1. UScAl4 [F-43m]: DFT (PBE) density 5.64 g/cm³, energy above competing phases 132 meV/atom, cohesive energy 4.24 eV/atom, states at Fermi level 1.38 per eV per atom
2. Zr2CdZn [Fm-3m]: r2SCAN meta-GGA density 7.47 g/cm³, energy above competing phases 46 meV/atom, cohesive energy 3.66 eV/atom, states at Fermi level 0.16 per eV per atom
3. Ba2CuRuO6 [I4/mmm]: r2SCAN meta-GGA magnetic moment 0.00 μB per atom
4. HfWSiO7 [P63mc]: DFT (PBE) formation energy -2.73 eV per atom
5. BaCO3 [P41212]: r2SCAN meta-GGA magnetic moment 0.00 μB per atom
6. Ti7Cl16 [Pnnm]: r2SCAN+rVV10 density 3.13 g/cm³, energy above competing phases 7 meV/atom, cohesive energy 4.33 eV/atom; vs expt.: density = 2.96 g/cm³ (orthorhombic, single crystal)
7. Pd3Sb [Cmcm]: r2SCAN, harmonic lowest optical phonon at Γ (negative if imaginary) by r2SCAN 44 cm⁻¹, highest phonon at Γ without the LO shift by r2SCAN 215 cm⁻¹, lowest phonon among the waves that double the cell (negative if imaginary) by r2SCAN -31 cm⁻¹, most imaginary phonon (negative, or 0 if there is none) by r2SCAN -31 cm⁻¹, top of the phonon spectrum by r2SCAN 215 cm⁻¹
8. KPd2Te3 [R-3m]: r2SCAN meta-GGA density 5.78 g/cm³, energy above competing phases -7 meV/atom, cohesive energy 3.27 eV/atom
9. IrTeBr [P-3m1]: r2SCAN+rVV10 volume 25.1 Å³ per atom
10. TlBSe3 [Cc]: DD-RSH-CAM with spin-orbit coupling calculated band gap 1.84 eV
11. MgTeO3 (magnesium tellurite) [R-3]: vdW-DF3-opt2 exfoliation energy 16.1 meV/Å²
12. ZnCo2O4 (zinc cobaltite) [Fd-3m]: r2SCAN+U bulk modulus 229 GPa